First-principles data

* amorphous Si$_{3}$N$_{4}$ with 4.3×10¹⁴ cm⁻² NH$_{2}$ and 4.3×10¹⁴ cm⁻² NH, reaction [C2F3O2]* + HfCl4 → Cl* + [C2F3O2]HfCl3 at a full inhibitor layer of CF3COOH (bound by CF3COOH + NH2* → C2O2F3* + NH3; 3.4 per nm²), less one molecule per cell,, 1.16 nm² surface unit cell: rev-vdW-DF2//r²SCAN+rVV10 (remark: not checked against measurements; its edge-sharing tetrahedra may be unusually reactive; one patch of a glass that a learned potential made; the slab has a lower form) apparent barrier (transition state vs. separated reactants) 1.08 eV, barrier height measured from the adsorbed state 1.86 eV, reaction energy with the products still adsorbed, referenced to the separated reactants 0.19 eV, reaction energy from the separated reactants to the separated products 0.34 eV
* electron-impact fragmentation of HfCl$_{3}$Br gas into the cation HfCl$_{2}$Br⁺ and the atomic anion Cl⁻: ωB97M-V//ωB97X-D3(BJ) (remark: not checked against measurements) minimum energy thermochemically required for the reaction at 0 K 9.35 eV
* Al(N(CH3)2)Cp adsorbed on Al/Ni-terminated NiAl(110): rev-vdW-DF2 d$_{max}$(C-C) within the adsorbate 1.45 Å
* melt-quenched amorphous InGaZnO$_{4}$ (quench rate 3 K/ps), In atom (bonded to 5 O; to 6 O without the defect; 3.77 Å from the defect) at an O vacancy holding two H (charge +2; as one H on metal and a hydroxyl; the missing O was bonded to 2 In, 1 Ga and 1 Zn; nearest metals Ga at 1.9 Å, Zn at 2.1 Å, In at 2.3 Å, In at 2.5 Å and Zn at 3.3 Å): r²SCAN (remark: such values missed their lab check, which had only other elements; a learned potential made the glass) nuclear quadrupole interaction constant C_Q(¹¹⁵In) 308 MHz, quadrupolar asymmetry parameter η$_{Q}$ 0.03
* monoclinic gallium oxide, $\mathrm{Ag_{Ga}}$ center, most favourable atomic arrangement for each defect charge: r²SCAN (remark: the supercell may bias an open shell's anisotropy; not checked against measurements) formation energy sensitivity to equibiaxial tensile strain in the (001) plane for the defect with charge 0, ∂E$_{form}$/∂ε -122 meV/%, strain coefficient of the formation energy for uniaxial stress along [100], tension positive, charge state q = 0 -22 meV/%
* Ti-doped β-Ga$_{2}$O$_{3}$ (C2/m, 4.17% of Ga sites substituted, 1.6×10²¹ cm⁻³), r2SCAN cell dimensions of the dopant-free crystal, periodic neutral dopants on 6-coordinate sites with O ligands, local point group m, spin-orbit effects excluded: HSE06 on r²SCAN geometries (remark: not checked against measurements) impurity potential seen by electrons 1.21 eV from E$_{C}$ at a crystal momentum transfer of 0.67 Å⁻¹ (rms matrix element × V$_{cell}$) 50 eV Å³
* gas-phase dissociation IrMe(CO)4⁻ → Ir(CO)4⁻ + CH3: ωB97M-V//ωB97X-D3(BJ) (remark: not checked against measurements) fragmentation energy at 0 K -0.01 eV
* cleavage of the Si–Si bond in the Si cluster model Si(SiH$_{3}$)(OH)$_{2}$-SiH$_{3}$ by HCl in water, 1 M pre-complexed etchant, +3 explicit H2O, direct reaction, no adduct formed: PBE0-D3(BJ)/SMD//B3LYP-D4 (remark: this method missed its lab check) G(reactant complex) − G(separated reactants) at 25 °C 4.5 kJ mol⁻¹, ΔG(separated reactants → TS, 25 °C) for concerted Si–Cl formation, Si–Si cleavage and 3 H transfers 108.1 kJ mol⁻¹, Gibbs free energy of the product complex relative to the separated reactants at 25 °C -57.6 kJ mol⁻¹
* the reaction CH2N* → HCN* + H* on Al-terminated γ-TiAl(110): optB88-vdW//rev-vdW-DF2 (remark: not checked against measurements) ΔE of reaction with adsorbates at infinite separation -0.16 eV
* perovskite-type SrTiO$_{3}$, (110)-oriented film under 0% biaxial strain, monoclinic Cm phase, pseudocubic axes with a ≤ b: LDA (remark: the same calculation in PBEsol on the r2SCAN+rVV10 structure missed its lab check; its symmetry isn't settled) high-frequency dielectric constant along a 6.34, high-frequency relative permittivity ε$_{∞}$ in the b direction 6.37, ε$_{∞}$ along c 6.32
* hydroxylated monoclinic HfO2(-111), with 2.3 terminal OH and 2.3 bridging OH per nm², reaction O-H* + Sn(NMe2)4 → O-Sn(NMe2)3* + HNMe2 (first ligand exchange), 1.31 nm² cell: r²SCAN+rVV10 ZPE shift of the forward reaction barrier, from the adsorbed state -0.08 eV, zero-point vibrational energy (ZPVE) correction to the TS energy, relative to the separated reactants -0.05 eV, ΔE$_{ZPE}$ of adsorption, prior to reaction 0.04 eV, zero-point vibrational contribution to the energy of reaction, from isolated reactants to isolated products 0.01 eV
* Dy-substituted polar orthorhombic HfO$_{2}$ with Dy on 18.8% of cation sites and 4.69% of the O sites vacant to compensate it, zero stress, single Hf$_{26}$Dy$_{6}$O$_{61}$ SQS, single domain, axis 1 ∥ long axis, axis 3 ∥ P (fluorite reference): PBEsol (remark: not checked against measurements; the polar phase is strongly distorted) elastic constant C$_{11}$ 334 GPa, elastic constant C$_{22}$ 387 GPa, elastic constant C$_{33}$ 387 GPa, elastic constant C$_{23}$ 133 GPa, elastic constant C$_{13}$ 116 GPa, elastic constant C$_{12}$ 124 GPa
* gas-phase oxidative addition WCp2 + HCl → WHCp2Cl: ωB97X-D3(BJ) q(W) (Hirshfeld, product) 0.27 e
* reaction AlH3(N(CH3)3)* → AlH3* + N(CH3)3* on Al-terminated θ-CuAl2(001) precovered with 21.9 Cu per nm², 1.46 nm² surface supercell: harmonic transition-state theory on rev-vdW-DF2 (remark: this method missed its lab check on clean surfaces' barriers; the surface itself rearranges; the layer rearranges into a lower form than its reference; an adsorbed state may be short-lived; it may split as it lands; the layer has a lower arrangement that the search missed; the barrier may be far too high, as the path may not begin at the reactant's lowest pose; counts from the reactant's rearranged layer; the top may be too high, as its layer is in a higher form than the reactant's; the layer is metastable; may be too fast, as any rise to the separated fragments isn't counted) log10 of the forward rate constant in s⁻¹ at 200 °C 1.4, log10 of the forward rate constant in s⁻¹ at 300 °C 3.7, log10 of the forward rate constant in s⁻¹ at 400 °C 5.2
* hydroxylated α-Al$_{2}$O$_{3}$(0001) with 15.3 bridging OH/nm², reaction O-SiMe3* + AlMe3 → O-AlMe2* + SiMe4 (inhibitor's displacement; following O-H* + SiMe3(NMe2) → O-SiMe3* + HNMe2; the grafted Si is bonded to one O of the surface), surface cell area 1.37 nm²: RPBE//r²SCAN+rVV10 (remark: not checked against measurements; a higher saddle may lie on the way; other bonds change too) ΔE‡ (from the adsorbed state) 2.02 eV, apparent activation energy (TS relative to the separated reactants) 2.92 eV, reverse barrier from the adsorbed products 3.95 eV, overall energy barrier including desorption (largest rise from any state to a later one) 2.92 eV
* amorphous In-Ga-Zn oxide (In:Ga:Zn = 4:1:1), O atom (bonded to 3 In and 1 Ga; 3.36 Å from the defect) at interstitial H (charge -1; as a hydroxyl; nearest metals In at 2.4 Å, In at 2.5 Å, In at 2.8 Å, In at 2.9 Å and In at 2.9 Å): HSE06 on r²SCAN geometries (remark: such values missed their lab check; a learned potential made the glass; it may ionize in a larger cell; metals trap two of the electrons, and in HSE06 such forms are almost never as stable as charge +1; includes a lasting rearrangement of the glass) ¹⁷O NMR quadrupolar coupling parameter C_Q 1.25 MHz
* zinc blende Ge$_{0.5}$Si$_{0.5}$, $\mathrm{Co_{i}}$ center: r²SCAN with HSE06 band edges (remark: a lower state may be missing; less sure for a partly filled d or f shell; a charge may not be stable) (1+/0) charge transition level above the VBM 0.79 eV, (1+/0) charge transition level below the CBM 0.30 eV, (0/1-) charge transition level above the VBM 1.01 eV, (0/1-) charge transition level below the CBM 0.08 eV
* isolated Ge⁰–I⁰ atom pair, putative electronic ground state: scalar-relativistic r²SCAN E$_{HOMO}$ at R = 2.2 Å -3.95 eV
* bilayer H-MoTe$_{2}$ with 3R-type AbA BcB stacking, bottom-up stacking notation, uppercase anions: LDA (remark: not checked against measurements) valence-band maximum (VBM) vs. vacuum above the slab -5.086 eV, conduction band edge E$_{c}$ relative to the vacuum level on the upper side -4.119 eV
* gas-phase dissociative ionization e⁻ + GaH2(NEtMe) → GaH(NEtMe)⁺ + H + 2 e⁻: PBE0-D3(BJ)//ωB97X-D3(BJ) (remark: not checked against measurements) minimum energy thermochemically required for the reaction at 0 K 9.62 eV
* the aqueous cleavage of the Ge-H bond of GeH(GeH3)2-H (a cluster model of germanium) by water (helped by H3PO4), 3 further explicit waters, etchant at 1 mol/L, direct path with no adduct: LC-ωPBE-D3(BJ)/SMD//B3LYP-D4 (remark: this method missed its lab check; the change with temperature is unreliable; ωB97M-V's barriers for Ge and SiGe are far above those from measured etch rates) log10 of the per-bond transition state theory rate in s⁻¹ at 80 °C in 1 M etchant -12.1, log10 of the per-bond transition state theory rate in s⁻¹ at 160 °C in 1 M etchant -9.3
* polar orthorhombic (Pca21) HfO$_{2}$ with Si on 6.25% of the cation sites, biaxially strained (-2%) (001) film, single Hf$_{30}$Si$_{2}$O$_{64}$ SQS, coherent polarization reversal through the tetragonal structure: r²SCAN+rVV10 (remark: not checked against measurements; the tetragonal structure is distorted) switching barrier E$_{b}$ 60.9 meV per formula unit, reaction energy of polarization switching, E$_{final}$ − E$_{initial}$, without dopant rearrangement 8.8 meV per formula unit, half of the polarisation reversal 2P_s along the c-axis 52.2 μC cm⁻²
* Ge (Fd-3m), P on Ge's site at the extrinsic stacking fault on (111), charge 0, with its carrier, as in a heavily doped crystal: r²SCAN (VASP) ΔV$_{rel}$ at a site remote from the fault plane 2.0 Å³
* atomic H adsorbed on Mo(110) precovered with 7.1 SiCl per nm², 1.12 nm² cell: optB88-vdW//rev-vdW-DF2 (remark: the same calculation in rev-vdW-DF2 missed its lab check on clean surfaces) formation energy w.r.t. H$_{2}$ gas -0.16 eV, change in adsorption energy relative to the clean surface (positive = weaker binding) 0.51 eV
* dissociation of adsorbed SiCl$_{3}$CH$_{3}$ into adsorbed CH$_{3}$ and SiCl$_{3}$ on the Si-terminated C54 TiSi$_{2}$(111) surface: rev-vdW-DF2 length of the breaking C-Si bond in the transition state 2.68 Å, imaginary frequency of the transition state (magnitude, rigid slab) 262 1/cm, Q$_{ads}$^TS (Bader, net) -0.52 e, zero-point energy contribution to the forward activation barrier -0.08 eV
* amorphous SiBCN containing 8 atomic percent hydrogen (modeled as Si$_{28}$B$_{24}$N$_{54}$C$_{8}$H$_{10}$), one H2O molecule, energetically preferred site in one glass model, centered 2.28 Å from the nearest atom of the unperturbed network, closest approach O–Si at 2.20 Å: r²SCAN on r²SCAN+rVV10 geometries (remark: not checked against measurements; the glass is a bond-switching model; for the intact gas, which may also react with the glass) dissolution energy (referenced to the free gas, negative if favorable) -0.71 eV
* 4H-SiC (P63mc), Ru on Si's site, 4H polytype, hexagonal (h) Si site, neutral: r²SCAN Ru off-centering distance d$_{off}$ 0.00 Å
* Cu$_{2}$O(100) with a bridging OH density of 5.6 nm⁻², as a model of the native oxide on Cu, reaction [C4H10O3P]* + Ru(tmm)(CO)3 → [C4H10O3P]Ru(tmm)(CO)2* + CO (Ru(tmm)(CO)3 = tricarbonyl(trimethylenemethane)ruthenium) at a full inhibitor layer of butylphosphonic acid (bound by BuPO3H2 + OH* → PC4H10O3* + H2O; 5.6 per nm²), less one molecule per cell,, 1.43 nm² surface unit cell: rev-vdW-DF2//r²SCAN+rVV10 (remark: not checked against measurements; from a constrained structure, not a true saddle; other bonds change too; the reference layer relaxed to a lower form) apparent barrier (transition state vs. separated reactants) 4.32 eV, barrier height measured from the adsorbed state 4.86 eV
* amorphous In-Ga oxide (In:Ga = 1:2), O atom (bonded to 3 In and 1 Ga; 2.87 Å from the defect) at interstitial H (charge -1; as H on metal; nearest metals In at 1.8 Å, Ga at 1.9 Å, Ga at 3.2 Å, In at 3.3 Å and Ga at 3.7 Å): HSE06 on r²SCAN geometries (remark: such values missed their lab check; a learned potential made the glass; usually not the lowest form at this charge) ¹⁷O NMR quadrupolar coupling parameter C_Q -2.80 MHz
* silicon, $\mathrm{Co_{Si}}$ center, charge -1, spin 1, about Cs symmetry, nucleus: Si with 4 Si at 2.34 to 2.36 Å, 3.9 Å from the atom with the most spin: PBEsol on HSE06 geometries (remark: the isotropic part lacks core polarization) isotropic hyperfine constant a(²⁹Si) -9.51 MHz, b(²⁹Si) (A∥ = a + 2b) -1.49 MHz
* acid dissociation [Ti(OH)$_{4}$(H$_{2}$O)$_{2}$] ⇌ [TiO(OH)$_{3}$]⁻ + H⁺ + 2 H$_{2}$O in water: ωB97M-V/C-PCM//B3LYP-D4 with no outer waters and a literature proton hydration energy (remark: the same calculation in ωB97M-V/SMD missed its lab check) pKa (25 °C) 3.5
* gaseous CH3CH(CH3)CH(CH3)CH3, 10 Pa partial pressure, N$_{2}$ buffer gas at 100 Pa: unimolecular rate theory on CCSD(T)//PBE0-D3(BJ) (remark: the same calculation in ωB97M-V missed its lab check on main-group rates; faster routes may be missing) log10 of the upper limit to the total single-step unimolecular decomposition rate in s⁻¹ at 100 °C -28.4, log10 of the upper limit to the total single-step unimolecular decomposition rate in s⁻¹ at 200 °C -18.0, log10 of the upper limit to the total single-step unimolecular decomposition rate in s⁻¹ at 300 °C -11.2, log10 of the upper limit to the total single-step unimolecular decomposition rate in s⁻¹ at 400 °C -6.5, temperature at which the upper bound on the total single-step unimolecular decomposition rate constant reaches 0.01 s⁻¹ 535 °C